Computed values

[r2SCAN meta-GGA] Nb2PtAu in I4/mmm, 197Au Mössbauer spectrum: Au quadrupole splitting = -1.40 mm/s, zz component of the Au electric-field-gradient tensor in its principal axis system = -13.2 ×10²¹ V/m², EFG asymmetry parameter η at the Au site = 0.00
[r2SCAN + spin-orbit coupling] SrYCuTe2S in Cmcm (remark: The undoped crystal's own electrons and holes change the coefficient by 10 μV/K or more up to 10¹⁸ per cm³ at 900 K, and the second set's often at heavier doping and lower temperature too. Those values hang on the gap, and on giving electrons and holes the same relaxation time. r2SCAN usually makes a gap too narrow. HSE06 gives these bands a gap of 1.04 eV): intrinsic Seebeck coefficient along the a axis at 300 K = 47 μV/K, intrinsic b-axis thermopower at 300 K = 36 μV/K
[r2SCAN+U] CaNi2(O2)(PO4)2 in Fddd: Ni local moment = 1.57 μB
[r2SCAN + spin-orbit coupling] BaNi2 in P21/m: barium orbital moment m_orb for the [1 0 0.02] spin direction = 0.002 μB, barium orbital moment m_orb for the [−0.05 0 1] spin direction = 0.000 μB
[r2SCAN meta-GGA] CaSnIrO6 in P-31c: zz component of the Ir electric-field-gradient tensor in its principal axis system = 3.02 ×10²¹ V/m², EFG asymmetry parameter η at the Ir site = 0.28, Ir quadrupolar coupling constant CQ (absolute value) = 59.6 MHz, max. NQR freq. (Ir) = 30.2 MHz
[r2SCAN meta-GGA] Ba8RhAu2Sn in P2/m, 197Au Mössbauer parameters: Au quadrupole splitting = 0.67 mm/s, zz component of the Au electric-field-gradient tensor in its principal axis system = 5.62 ×10²¹ V/m², EFG asymmetry parameter η at the Au site = 0.90
[r2SCAN + spin-orbit coupling] ScV4Mn5 in P4/mmm: orbital moment μL of Sc for spins parallel to the c axis = 0.001 μB, orbital magnetic moment of scandium with spins along the a axis = 0.002 μB
[HSE06 + spin-orbit coupling] ScGaF6 in Fm-3m, n-type conduction: Seebeck coefficient α for a doping density of 1e+18/cm³ at 300 K = -662 μV/K, Seebeck coefficient α for a doping density of 1e+19/cm³ at 300 K = -468 μV/K, Seebeck coefficient α for a doping density of 1e+20/cm³ at 300 K = -301 μV/K, Seebeck coefficient α for a doping density of 1e+21/cm³ at 300 K = -215 μV/K
[r2SCAN meta-GGA] Co3Ir in P6_3/mmc: lowest bulk plasmon energy = 23.40 eV
[r2SCAN meta-GGA] Ba2ZrIrO6 in Fm-3m: magnitude of the Ir spin magnetic moment with spin-orbit coupling = 0.07 μB, total spin moment M_spin with spin–orbit coupling (SOC) = 0.15 μB per formula unit
[r2SCAN with HSE06 band edges] Ca2LaNbO6 in R3, W on the Nb site: zero-phonon line for hole capture in charge state 0 = 4.14 eV, relaxation energy for hole capture in charge state 0 = 1.04 eV, average vibrational quantum for hole capture by a center of charge 0 = 79 meV, lower bound on the HR factor for hole capture at charge 0 = 13.1, classical barrier height Eb for nonradiative h⁺ capture at q = 0 = 2.32 eV, emission maximum assuming radiative hole capture by a center of charge 0 = 3.11 eV
[r2SCAN meta-GGA] MgNiIr2B in P4/mmm, 193Ir Mössbauer parameters: Ir quadrupole splitting = 3.96 mm/s, zz component of the Ir electric-field-gradient tensor in its principal axis system = 22.6 ×10²¹ V/m², EFG asymmetry parameter η at the Ir site = 0.94